{"formula": "H-transfer step from adsorbed CH₃CHCHCH₂ to the Ir(211) surface, CH₃CHCHCH₂* → CH₂CHCHCH₂* + H*", "xc": "optB88-vdW//rev-vdW-DF2", "remark": "not checked against measurements", "surface reaction energy ΔE, each adsorbate in its own cell [eV]": -0.56}
{"formula": "dissociation of BH₂OCH(CH₂N(CH₃)₂)(CH₃)* into dmap* and BH₂* on the Cu(111) surface", "case": "dmap: 1-dimethylamino-2-propoxide", "xc": "optB88-vdW//rev-vdW-DF2", "remark": "not checked against measurements", "surface reaction energy ΔE, each adsorbate in its own cell [eV]": 0.85}
{"formula": "Si₀.₅Ge₀.₅(100)-2×1 surface with one chlorine atom bonded to each end of every dimer", "case": "reaction Cl* + Ge2H6 → H* + GeH2(GeH3)Cl, supercell area of 1.22 nm²", "xc": "optB88-vdW//r2SCAN+rVV10", "remark": "not checked against measurements; one random arrangement of the alloy", "reaction energy from the separated reactants to the adsorbed products [eV]": -0.07, "reaction energy including product desorption, relative to the separated reactants [eV]": 0.23, "by-product desorption energy [eV]": 0.30}
{"formula": "reaction Al(iPr-amd)Cl* → Al(iPr-amd)* + Cl* on Al-terminated θ-CuAl2(001)", "case": "iPr-amd: N,N'-diisopropylacetamidinate", "xc": "RPBE//rev-vdW-DF2", "remark": "this method puts whole depositions too far uphill", "surface reaction energy ΔE, each adsorbate in its own cell [eV]": 0.34}
{"formula": "clean (110) facet of W", "case": "reaction [C5H14NSi]* + TaCl5 → Cl* + [C5H14NSi]TaCl4* at a full inhibitor layer of (dimethylamino)trimethylsilane (bound by SiMe3(NMe2) → SiC5H14N* + ½ H2; 2.0 per nm²), supercell area of 1.48 nm²", "xc": "rev-vdW-DF2//r2SCAN+rVV10", "remark": "not checked against measurements; other bonds change too", "reaction energy from the separated reactants to the adsorbed products [eV]": -1.63}
{"formula": "α-cristobalite SiO2(101) with 4.9 single silanols per nm²", "case": "reaction O-Hf(NEtMe)3* + H2Se → O-Hf(NEtMe)2(SeH)* + HNEtMe (co-reactant's ligand exchange; following O-H* + Hf(NEtMe)4 → O-Hf(NEtMe)3* + HNEtMe; the grafted Hf is bonded to one O and one OH of the surface), 1.63 nm² cell", "xc": "ωB97M-V//r2SCAN+rVV10", "remark": "not checked against measurements; other bonds change too", "E_rxn (separated products vs. separated reactants) [eV]": -1.26, "reaction energy ΔE, separated reactants → adsorbed products (before desorption) [eV]": -0.74}
{"formula": "silicon-rich hydrogenated amorphous silicon nitride (SiN:H) with 13% H (modelled as Si52N56H16)", "case": "reaction Si-H + H2O → Si-OH + H2 of one molecule with one Si-H bond, at one 1.48 Å bond picked as typical, with the attacked Si bonded to 1 H and 3 N, and the leaving H to 1 Si", "xc": "r2SCAN+rVV10", "remark": "this method missed its lab check on reaction energies; the glass is a bond-switching model", "E_products − E_reactants (free molecule and empty glass as reactants, byproduct removed to the gas phase) [eV]": -1.23}
{"formula": "decomposition of surface-bound AlH(CH₃)Cl to surface-bound AlHCl and CH₃ on aluminum-terminated Al₃Ta(110)", "xc": "rev-vdW-DF2", "remark": "this method puts whole depositions too far uphill", "surface reaction energy ΔE, each adsorbate in its own cell [eV]": 0.71}